{"formula": "LiScI4", "sg": "C2/m", "xc": "r2SCAN+rVV10 shifted to the HSE06 gap", "refractive index n for 589 nm light polarised at 59° to the c axis": 2.23, "nb(589 nm)": 2.32, "n(589 nm) at 31° from the a axis": 2.40}
{"formula": "Sc2Ir12P7", "sg": "P-6", "xc": "r2SCAN", "nearest-neighbour bond length d(Ir–P) [Å]": 2.24, "nearest-neighbour bond length d(Sc–Ir) [Å]": 2.94, "nearest-neighbour bond length d(Sc–P) [Å]": 2.94}